DFT results

PdAl₂ [Fm3̄m, cubic] (biaxially strained by +3.6% in the (001) plane) was studied in MEAM (force field), where its mean atomic volume equals 16.2 A^3/atom.

Within HSE06, Cd5S2Se3 [R3m] is found to have a mean atomic volume of 27.5 A^3/atom.

La2SeF2Cl2 [R-3m] (+2.4% uniaxial strain along [1-100]) was studied in HSE06+D3(BJ), where its mean atomic volume equals 21.9 A^3/atom.

Within SevenNet-l3i5 (machine-learned potential), MgBi₂F₈ [C2/m, monoclinic] is found to have a mean atomic volume of 14.6 A^3/atom.